WAg in Cmme, (001) surface, 9.3 Å film by r2SCAN+D3(BJ)-ATM => vacuum work function 4.57 eV
CoFe4(10-11) surface in #164, 8.4 Å film by GGA-PBEsol (remark: doubtful) => vacuum work function 4.64 eV